Simulation summary

Pd5Zn4In [P4/mmm, no. 123] was studied in r²SCAN, where its principal component of the electric field gradient at the indium site equals -5.16 ×10²¹ V/m², its EFG asymmetry parameter η at the In site equals 0.00, its absolute value of the nuclear quadrupole coupling constant of indium equals 96.3 MHz and its max. NQR freq. (In) equals 16.1 MHz.